Simulation summary

With r²SCAN + spin-orbit coupling, we obtain for electrons as charge carriers in monoclinic C2H10Li2N2O8S2 (space group C2/c) a maximum power factor divided by relaxation time at 300 K of 5.4 ×10¹⁰ W/(m K² s), a maximum power factor divided by relaxation time at 600 K of 13 ×10¹⁰ W/(m K² s) and a maximum power factor divided by relaxation time at 900 K of 21 ×10¹⁰ W/(m K² s).
Calculations on monoclinic AuP2O6 (space group C2/c) with r²SCAN and HSE06 yield a maximum polar LO phonon wavenumber of 1310 cm^-1.